hydroxylated monoclinic HfO2(001), with 7.6 bridging OH per nm², then modified (OH replaced by Br: 0.9 per nm²), recoil ejection of Br from the surface, outermost Br atom with 1 Br-Hf bond to the surface, 5.766 eV recoil along the outward surface normal, 1.06 nm² cell, 0 K, single trajectory by r²SCAN molecular dynamics -> peak retarding force on the recoiling bromine atom 1.34 eV/Å, displacement of Br along the outward surface normal at the maximum restoring force 0.76 angstrom, polar emission angle as the Br comes clear of the surface 3 °, surface-parallel component of the Br kinetic energy at escape 0.01 eV, slab kinetic energy as the Br atom clears the surface 0.09 eV, largest substrate-atom displacement u<sub>max</sub> at the instant the emitted Br gets clear 0.43 angstrom